Crystal & Method & Remark & Reaction barrier referenced to the separately adsorbed reactants [eV] \\
\hline
surface reaction CH$_{3}$C(CH$_{2}$)C(CH$_{3}$)CH$_{2}$O* + O* ⟶ CH$_{3}$C(CH$_{2}$)C(CH$_{3}$)CHO* + OH* on the Ru(10-15) slab & rev-vdW-DF2 & this method missed its lab check & 1.75 \\
surface reaction CHCHCHCH(C)O* + O* ⟶ CHCCHCH(C)O* + OH* on the Mo(111) slab & rev-vdW-DF2 & this method missed its lab check & 1.66 \\